According to r²SCAN molecular dynamics, the recoil ejection of SiF3 from the surface of Si(110):H (1 H per top Si) + 2.4 HF/nm² (recoil group: whole SiF<sub>3</sub>, direction: outward normal, surface attachment: 1 Si-Si bond, depth of group's Si below highest atom: 0.95 Å, cell: 1.25 nm², temperature: 0 K) (remark: not checked against measurements) has an outward translational energy of desorbed SiF<sub>3</sub> (estimated, 5.433 eV recoil) of 0.57 eV and an outward translational energy of desorbed SiF<sub>3</sub> (estimated, 5.796 eV recoil) of 1.16 eV.